r2SCAN-D4//PBE0-D3(BJ) run on gas-phase reaction BCl2(Me-amd) → BCl2 + Me-amd, Me-amd: N,N'-dimethylacetamidinato (remark: not checked against measurements) finished: bond dissociation enthalpy at 298 K = 478.2 kJ mol⁻¹
PBE0-D3(BJ) run on gas-phase reaction Ti(iPr)Cl3 → TiCl3 + iPr finished: bond dissociation enthalpy at 298 K = 187.3 kJ mol⁻¹, ΔS of reaction at T = 298 K and p = 1 bar = 181 J/(mol K)
r2SCAN-D4//PBE0-D3(BJ) run on gas-phase reaction SiHMe(OEt)2 → SiMe(OEt)2 + H finished: bond dissociation enthalpy at 298 K = 379.5 kJ mol⁻¹
r2SCAN-D4//PBE0-D3(BJ) run on gas-phase reaction Ta(NtBu)(NMe2)3 → Ta(NtBu)(NMe2)2 + NMe2 (remark: not checked against measurements) finished: bond dissociation enthalpy at 298 K = 357.1 kJ mol⁻¹
ωB97M-V//PBE0-D3(BJ) run on gas-phase reaction TaCl4(NHMe) → TaCl4 + NHMe (remark: not checked against measurements) finished: bond dissociation enthalpy at 298 K = 319.1 kJ mol⁻¹, G(products) − G(reactants) at 298 K and 1 bar = 268 kJ mol⁻¹, G(products) − G(reactants) at 500 K and 1 bar = 232 kJ mol⁻¹, G(products) − G(reactants) at 700 K and 1 bar = 197 kJ mol⁻¹
r2SCAN-D4//PBE0-D3(BJ) run on the gas-phase reaction TiBr3 → TiBr2 + Br finished: bond dissociation enthalpy at 298 K = 386.3 kJ mol⁻¹
ωB97M(2)//PBE0-D3(BJ) run on the gas-phase reaction Fe(C6H6)(chd) → Fe(chd) + C6H6, chd: 1,3-cyclohexadiene (remark: not checked against measurements; far from the other functionals) finished: bond dissociation enthalpy at 298 K = 502.7 kJ mol⁻¹
PBE0-D3(BJ) run on gas-phase reaction BMe3(PH3) → BMe3 + PH3 (remark: this method missed its lab check) finished: bond dissociation enthalpy at 298 K = 20.8 kJ mol⁻¹, ΔS of reaction at T = 298 K and p = 1 bar = 167 J/(mol K)
r2SCAN-D4//PBE0-D3(BJ) run on gas-phase reaction SnCl3I → SnCl2I + Cl finished: bond dissociation enthalpy at 298 K = 332.2 kJ mol⁻¹
ωB97M(2)//PBE0-D3(BJ) run on gas-phase reaction RhCp(CO)2 → RhCp(CO) + CO (remark: not checked against measurements; a ground state's spin is unsure) finished: bond dissociation enthalpy at 298 K = 235.4 kJ mol⁻¹
ωB97M-V//PBE0-D3(BJ) run on the gas-phase reaction Ru(CO)4(thf) → Ru(CO)4 + THF, thf: tetrahydrofuran (remark: this method missed its lab check) finished: bond dissociation enthalpy at 298 K = 63.3 kJ mol⁻¹, G(products) − G(reactants) at 298 K and 1 bar = 14 kJ mol⁻¹, G(products) − G(reactants) at 500 K and 1 bar = -22 kJ mol⁻¹, G(products) − G(reactants) at 700 K and 1 bar = -58 kJ mol⁻¹
r2SCAN-D4//PBE0-D3(BJ) run on the gas-phase reaction AlMe2(acac) → AlMe2 + acac, acac: acetylacetonato (remark: not checked against measurements) finished: bond dissociation enthalpy at 298 K = 562.4 kJ mol⁻¹